First-principles data

1. MnIr2Ga (P4/mmm): SevenNet-0 (machine-learned potential) (remark: doubtful: it relaxed to a cell whose proportions differ from the given one's by over 8%) V/N 14.0 Å^3/atom